Simulation summary

Ir2HgGa (P4/mmm, #123) was studied in r2SCAN meta-GGA, where its mass per unit volume equals 17.44 g/cm3 and its mean nearest-neighbour (NN) spacing equals 2.662 angstrom.
Within DFT (PBEsol), IrAsTe (Pca21) is found to have an imaginary refractive index (193 nm) of 2.484.
Within LAK, Ta2TiNb3C6 (P3m1, #156) is found to have a mean density of states in a window of roughly ±0.4 eV centred on EF of 0.393 states/eV per atom.
Within r2SCAN meta-GGA, zinc metasilicate (R-3c, #167) is found to have an electron band mass of 0.34 m_0.